UNi2Al3 [P6/mmm] / DFT (r2SCAN) / U-projected spin moment magnitude from a calculation with spin-orbit coupling: 1.97 Bohr magnetons